Calculated properties

DFT (r2SCAN) predicts that Th(TeO3)2 [P21/c] has an energy separation between the two highest valence bands of 0.00 eV.
DFT (r2SCAN) gives K3Ag(SCN)4 [P21/c] an energy separation between the two highest valence bands of 0.00 eV.
DFT (r2SCAN) predicts that TlY3O6 [R-3] has an energy separation between the two highest valence bands of 0.00 eV.
DFT (r2SCAN) gives Sr(BrO3)2·H2O [C2/c, monoclinic] an energy separation between the two highest valence bands of 0.00 eV.
DFT (r2SCAN) predicts that layered RhLiO2 has an energy separation between the two highest valence bands of 0.53 eV.
r2SCAN+rVV10 predicts that C18H16 [C2/c, monoclinic] has an energy separation between the two highest valence bands of 0.00 eV.
DFT (r2SCAN) predicts that Dy2PrK3O6 [C2/m, monoclinic] has an energy separation between the two highest valence bands of 0.00 eV.
r2SCAN+rVV10 predicts that C15H13Cl2NOS [P-1, triclinic] has an energy separation between the two highest valence bands of 0.00 eV.
r2SCAN+rVV10 predicts that Bi2YK3S6 [C2/m, monoclinic] has an energy separation between the two highest valence bands of 0.18 eV.
DFT (r2SCAN) predicts that BaC2O4 [P-1, triclinic] has an energy separation between the two highest valence bands of 0.17 eV.
r2SCAN+rVV10 predicts that Ce2CaRb2Se6 [C2/m, monoclinic] has an energy separation between the two highest valence bands of 0.00 eV.
DFT (r2SCAN) gives W6AlK5O22 [C2, monoclinic] an energy separation between the two highest valence bands of 0.00 eV.
DFT (r2SCAN) predicts that GePO5H [P2_1/c, monoclinic] has an energy separation between the two highest valence bands of 0.00 eV.
DFT (r2SCAN) predicts that IrAsSe [P2_13, cubic] has an energy separation between the two highest valence bands of 0.00 eV.
r2SCAN+rVV10 predicts that Ba4As2O [P2_1/m, monoclinic] has an energy separation between the two highest valence bands of 0.18 eV.
DFT (r2SCAN) gives KTl3(SeO3)2 [C2/m] an energy separation between the two highest valence bands of 0.37 eV.